First-principles data

| formula | case | method | remark | result |
|---|---|---|---|---|
| SiBr$_3$I adsorbed on Si-terminated t-MoSi$_2$(112) | - | rev-vdW-DF2 | an adsorbate has partly split | shortest adsorbate-to-substrate Br–Si bond distance 2.33 Å; shortest adsorbate-to-substrate I–Si bond distance 2.61 Å; length of the longest Br-Si bond within the adsorbed species 2.86 Å; d(Si–I) in the adsorbate 2.90 Å |
| atomic bromine on the bare silicon (100) surface with p(2×2) tilted dimers | θ = 0.85 nm⁻² | r²SCAN+rVV10 | - | shortest Br(adsorbate)-Si(surface) bond length 2.25 Å |
| Br adatom on Si-terminated TaSi$_2$(10$\bar{1}$2) | - | rev-vdW-DF2 | - | shortest adsorbate-to-substrate Br–Si bond distance 2.38 Å; shortest adsorbate-to-substrate Br–Ta bond distance 2.77 Å |
| atomic Br adsorbed on Si-terminated NbSi2(10-12) | - | rev-vdW-DF2 | - | shortest adsorbate-to-substrate Br–Si bond distance 2.37 Å; shortest adsorbate-to-substrate Br–Nb bond distance 2.77 Å |